DFT results

compound	system	functional	remark	segregation energy at the preferred site with respect to the substitutional position in bulk Cu (negative = exothermic) [eV]
Zn at the Σ11 (113)[1-10] symmetric tilt grain boundary in fcc Cu	one solute atom per 0.85 nm²	r²SCAN	this method missed its lab check	-0.08